DFT results

Formula; Symmetry; Case; Functional; Remark; Result
NiCr2S4; C2/m, monoclinic; (30-1) facet, top layer 2 S, then NiCr2; r2SCAN; -; surface energy γ 0.74 J/m^2
γ-Mg2SiO4; -; (110) facet, top layer a half-occupied layer of MgO2, then MgSiO2, from the bulk band edges; r2SCAN; -; conduction band minimum below the vacuum level 0.36 eV
LuSeI; Pmmn, orthorhombic; -; r²SCAN+rVV10; -; "convex hull distance ΔE_hull 0.0 meV atom⁻¹; cohesive energy 4.77 eV atom⁻¹; D_calc 6.33 g/cm^3; SOC-corrected formation energy -1.842 eV atom⁻¹"
CaAlO(BO3); Ccc2, orthorhombic; -; r²SCAN with HSE06 band edges; only lower bounds; n-type Fermi-level limit below the conduction band edge 0.40 eV